Computed values

- wurtzite Al0.67Sc0.33N with As on 4.17% of the anion sites, stress-free, one quasi-random Al32Sc16N46As2 cell: r2SCAN (remark: the same calculation in r2SCAN+rVV10 missed its lab check) thickness-mode electromechanical coupling coefficient kt² 12.1 %
- wurtzite GaN with Mg on 6.25% of the cation sites and Mo on 2.08% of the cation sites, stress-free, one quasi-random Ga44Mg3MoN48 cell: r2SCAN (remark: not checked against measurements) thickness-mode electromechanical coupling coefficient kt² 1.6 %
- scandium-doped wurtzite AlN (41.7% of cation sites), (0001)-oriented film at -2% biaxial strain, single Al28Sc20N48 special quasirandom structure: LDA (remark: the same calculation in r2SCAN+rVV10 missed its lab check) thickness-mode electromechanical coupling coefficient kt² 20.5 %
- wurtzite AlN with Mg on 12.5% of the cation sites and compensating vacancies on 4.17% of the N sites, zero stress, one Al42Mg6N46 special quasirandom structure (SQS): LDA (remark: the same calculation in r2SCAN+rVV10 missed its lab check) thickness-mode electromechanical coupling coefficient kt² 11.4 %
- Ca and Zr co-doped wurtzite AlN (8.33% and 8.33% of cation sites, respectively), zero stress, one Al40Ca4Zr4N48 special quasirandom structure (SQS): r²SCAN+rVV10 (remark: this method missed its lab check) thickness-mode electromechanical coupling coefficient kt² 9.5 %
- Li and Sc co-doped wurtzite ZnO (16.7% and 16.7% of cation sites, respectively), zero stress, one Zn32Li8Sc8O48 special quasirandom structure (SQS): HSE06 (remark: not checked against measurements) thickness-mode electromechanical coupling coefficient kt² 28.7 %
- lutetium-doped wurtzite GaN (8.33% of cation sites), (0001)-oriented film at -1% biaxial strain, single Ga44Lu4N48 special quasirandom structure: r²SCAN+rVV10 (remark: not checked against measurements) thickness-mode electromechanical coupling coefficient kt² 2.0 %
- wurtzite Al0.67Sc0.33N with B on 8.33% of the cation sites, (0001) film at -3% biaxial strain, one quasi-random Al28Sc16B4N48 cell: r2SCAN (remark: the same calculation in r2SCAN+rVV10 missed its lab check) thickness-mode electromechanical coupling coefficient kt² 6.9 %
- wurtzite Al0.75Sc0.25N with Ga on 50% of the cation sites, stress-free, one quasi-random Ga24Sc12Al12N48 cell: LDA (remark: the same calculation in r2SCAN+rVV10 missed its lab check) thickness-mode electromechanical coupling coefficient kt² 9.8 %
- wurtzite GaN with Zn on 8.33% of the cation sites and Ti on 8.33% of the cation sites, stress-free, one quasi-random Ga40Zn4Ti4N48 cell: PBEsol (remark: not checked against measurements) thickness-mode electromechanical coupling coefficient kt² 1.9 %
- boron-doped wurtzite AlN (16.7% of cation sites), (0001)-oriented film at +1% biaxial strain, single Al40B8N48 special quasirandom structure: r2SCAN (remark: the same calculation in r2SCAN+rVV10 missed its lab check) thickness-mode electromechanical coupling coefficient kt² 5.8 %
- scandium-doped wurtzite AlN (33.3% of cation sites), (0001)-oriented film at +2% biaxial strain, single Al32Sc16N48 special quasirandom structure: r²SCAN+rVV10 (remark: this method missed its lab check) thickness-mode electromechanical coupling coefficient kt² 33.6 %
- calcium-doped wurtzite Zn0.67Mg0.33O (8.33% of cation sites), zero stress, one Zn28Mg16Ca4O48 special quasirandom structure (SQS): HSE06 (remark: not checked against measurements) thickness-mode electromechanical coupling coefficient kt² 14.9 %
- scandium-doped wurtzite GaN (33.3% of cation sites), (0001)-oriented film at +1% biaxial strain, single Ga32Sc16N48 special quasirandom structure: PBEsol (remark: not checked against measurements) thickness-mode electromechanical coupling coefficient kt² 14.3 %
- wurtzite AlN with Li on 12.5% of the cation sites and Si on 25% of the cation sites, stress-free, one quasi-random Al30Si12Li6N48 cell: LDA (remark: the same calculation in r2SCAN+rVV10 missed its lab check) thickness-mode electromechanical coupling coefficient kt² 9.1 %
- wurtzite-type AlN with yttrium on 25% of the cation sites, segregated to every second (0001) plane, supercell of Al36Y12N48, σij = 0 for all components: r2SCAN (remark: the same calculation in r2SCAN+rVV10 missed its lab check) thickness-mode electromechanical coupling coefficient kt² 6.9 %